{"formula": "Sr2ScTaO6", "sg": "C2/c, no. 15", "case": "+1.5% equibiaxial strain in (001), other strain components zero", "xc": "MACE-MPA-0 (machine-learned potential)", "energy relative to the unstrained cell [meV/atom]": 6.148, "mean in-plane stress, positive in tension [GPa]": 4.728}